DFT results

[DFT-PBEsol] HfMoN2 in P-6m2, (11-20) facet, d_slab = 8.9 Å: ⟨dNN⟩ = 2.095 Å, film thickness (nucleus to nucleus) = 7.535 Å, shortest interatomic distance = 2.024 Å
[DFT-PBEsol] FeNbO4 in Cmmm, (010) facet, d_slab = 6.7 Å (remark: not the ground state): ⟨dNN⟩ = 1.929 Å, film thickness (nucleus to nucleus) = 6.122 Å, shortest interatomic distance = 1.887 Å
[DFT-PBE] Hf2CN in C2/m, (010) facet, d_slab = 4.9 Å: ⟨dNN⟩ = 2.233 Å, film thickness (nucleus to nucleus) = 3.237 Å, shortest interatomic distance = 2.208 Å
[DFT-r2SCAN] Cd4ZnTe5 in R3m, (11-20) facet, d_slab = 4.5 Å: ⟨dNN⟩ = 2.708 Å, film thickness (nucleus to nucleus) = 2.889 Å, shortest interatomic distance = 2.570 Å
[DFT-PBEsol] TiGe2 in Immm, (010) facet, d_slab = 5.3 Å: ⟨dNN⟩ = 2.675 Å, film thickness (nucleus to nucleus) = 3.652 Å, shortest interatomic distance = 2.654 Å
[DFT-PBE] TiVGe4 in F222, (110) surface, 4.3 Å film: ⟨dNN⟩ = 2.591 Å, film thickness (nucleus to nucleus) = 3.046 Å, shortest interatomic distance = 2.541 Å
[DFT-PBEsol] wurtzite InN in P6_3mc, (10-10) facet, d_slab = 12.3 Å: ⟨dNN⟩ = 2.110 Å, film thickness (nucleus to nucleus) = 10.25 Å, shortest interatomic distance = 2.040 Å
[DFT-PBEsol] Na2S, (111)-oriented film, thickness of about 11 Å, with substitution of the outermost Na by Li: ⟨dNN⟩ = 2.771 Å, distance between the outermost atomic planes = 8.603 Å, first-neighbor distance from a substitutional site to the film's host atoms = 2.713 Å
[DFT-PBE] HfZr2CN2 in I4mm, (110) facet, d_slab = 4.6 Å: ⟨dNN⟩ = 2.211 Å, film thickness (nucleus to nucleus) = 2.442 Å, shortest interatomic distance = 2.121 Å
[DFT-PBEsol] orthorhombic PtSi, (010) facet, d_slab = 5.4 Å: ⟨dNN⟩ = 2.375 Å, film thickness (nucleus to nucleus) = 3.490 Å, shortest interatomic distance = 2.359 Å
[DFT-r2SCAN] B2 LuAu in Pm-3m, (110) facet, d_slab = 14.8 Å: ⟨dNN⟩ = 2.963 Å, film thickness (nucleus to nucleus) = 12.43 Å, shortest interatomic distance = 2.910 Å
[DFT-r2SCAN] InAlPSb in R3m, (11-20) facet, d_slab = 4.3 Å: ⟨dNN⟩ = 2.433 Å, film thickness (nucleus to nucleus) = 2.894 Å, shortest interatomic distance = 2.313 Å
[DFT (LDA)] CoAuPb4 in I422, (100) facet, d_slab = 10.3 Å: ⟨dNN⟩ = 2.728 Å, film thickness (nucleus to nucleus) = 9.069 Å, shortest interatomic distance = 2.603 Å
[DFT-PBEsol] ThCd2, (11-20)-oriented film, thickness of about 8 Å, with substitution of the outermost Th by Y: ⟨dNN⟩ = 3.028 Å, distance between the outermost atomic planes = 5.143 Å, first-neighbor distance from a substitutional site to the film's host atoms = 3.202 Å
[DFT-PBEsol] TiGeSb in P4/nmm, (100) facet, d_slab = 5.5 Å: ⟨dNN⟩ = 2.713 Å, film thickness (nucleus to nucleus) = 3.768 Å, shortest interatomic distance = 2.628 Å
[DFT-PBE] HfTiC2 in R-3m, (11-20) facet, d_slab = 4.8 Å: ⟨dNN⟩ = 2.172 Å, film thickness (nucleus to nucleus) = 3.134 Å, shortest interatomic distance = 2.131 Å
[DFT-r2SCAN] MgZnSe2 in R-3m, (10-10) surface, 5.5 Å film: ⟨dNN⟩ = 2.419 Å, film thickness (nucleus to nucleus) = 4.450 Å, shortest interatomic distance = 2.272 Å
[DFT-PBEsol] Ta2Te3S, isolated sheet: ⟨dNN⟩ = 2.598 Å, distance between the outermost atomic planes = 3.989 Å, a-axis length = 7.079 Å, cell parameter along the b axis = 12.34 Å, average nearest-neighbor distance around S (CN = 3) = 2.426 Å, average nearest-neighbor distance around Te (CN = 3) = 2.800 Å
[DFT-PBEsol] CdGeN2 in P3m1, (11-20) facet, d_slab = 9.8 Å: ⟨dNN⟩ = 1.910 Å, film thickness (nucleus to nucleus) = 9.002 Å, shortest interatomic distance = 1.745 Å
[DFT-PBEsol] TaMo3N4 in P-3m1, (10-10) facet, d_slab = 12.3 Å: ⟨dNN⟩ = 2.127 Å, film thickness (nucleus to nucleus) = 11.27 Å, shortest interatomic distance = 2.076 Å
[DFT-PBE] SnGeSeTe in R3m, (11-20) facet, d_slab = 4.2 Å: ⟨dNN⟩ = 2.703 Å, film thickness (nucleus to nucleus) = 2.036 Å, shortest interatomic distance = 2.601 Å
[DFT-PBEsol] C49 TiSi2 in Cmcm, (100) surface, 7.0 Å film: ⟨dNN⟩ = 2.465 Å, film thickness (nucleus to nucleus) = 5.380 Å, shortest interatomic distance = 2.417 Å
[DFT (LDA)] BaZrGe2 in Pmn2_1, (100) facet, d_slab = 5.8 Å: ⟨dNN⟩ = 2.751 Å, film thickness (nucleus to nucleus) = 4.918 Å, shortest interatomic distance = 2.515 Å
[DFT-PBEsol] Co in Fm-3m, (001) surface, 12.1 Å film: ⟨dNN⟩ = 2.419 Å, film thickness (nucleus to nucleus) = 10.27 Å, shortest interatomic distance = 2.402 Å